DFT results

At the B3LYP-D4/C-PCM with 12 explicit outer waters level, the [Ce(C₆H₄O₂)(OH)(H₂O)₄] species in an aqueous medium (pentagonal bipyramidal, doublet, ligand bound by 2 phenolic O; ligand, in any protonation state: catecholate) shows a mean bond length from Ce to the ligand's phenolic O of 2.450 Å, an average Ce–O(hydroxide) bond length of 2.370 Å, a mean Ce–O(H2O) bond length of 2.632 Å, a number of hydrogen bonds accepted from the solute by outer-shell water molecules of 7 and a nHB accepted from outer-shell waters of 9.